Computed values

r2SCAN+SOC predicts that a germanium atom occupying a carbon lattice site (site 2 of 4) in Ta4Nb3C7 (R-3m) (Ge doping level: 14.3%) has a DOS near E_F (about ±0.4 eV) of 0.398 states/eV per atom.
r2SCAN+SOC gives a lead atom occupying a magnesium lattice site in MgZr2In (P4/mmm) (1 in every 8 substituted) a DOS near E_F (about ±0.4 eV) of 0.757 states/eV per atom.
r2SCAN gives a neutral tungsten-on-rhodium antisite defect (next to 10 Rh and 2 W) in WRh5 (P-62m) (36-atom host supercell) a DOS near E_F (about ±0.4 eV) of 0.941 states/eV per atom.
r2SCAN+rVV10 gives a neutral magnesium-site vacancy in Mg2Pt6B (P4/mmm) (36-atom host supercell) a DOS near E_F (about ±0.4 eV) of 0.564 states/eV per atom.
r2SCAN+rVV10 gives BaFeRhAs2 (I-4m2) a DOS near E_F (about ±0.4 eV) of 0.514 states/eV per atom.
HSE12 predicts that a neutral Ag vacancy in RuAg2Zn5 (Fmmm) (32-atom cell) has a DOS near E_F (about ±0.4 eV) of 0.234 states/eV per atom.
WC gives a neutral phosphorus-on-arsenic antisite defect (next to 5 Al and 1 Ga) in GaAl6P3As4 (P-1) (28-atom host supercell) a DOS near E_F (about ±0.4 eV) of 0.362 states/eV per atom.
LDA gives a neutral nickel-site vacancy in Mg2Rh5NiB2 (P4/mbm) (40-atom host supercell) a DOS near E_F (about ±0.4 eV) of 0.717 states/eV per atom, a spin polarization near E_F of -15.54 % and a highest spin magnetic moment among all atomic sites of 0.709 μB.